Calculated properties

## TiS2 (P-3m1)
GFN1-xTB (tight binding) results
remark: doubtful: it relaxed to a cell whose proportions differ from the given one's by over 8%
lowest optical phonon at the zone centre (negative if imaginary): 227.0 cm⁻¹